Computed values

1. VMo2Co9 (space group P-3m1): optB86b-vdW (remark: doubtful: it includes the strain energy of another functional's geometry) mixing energy relative to VCo3 and MoCo3 in the Pm-3m structure 0.569 meV atom⁻¹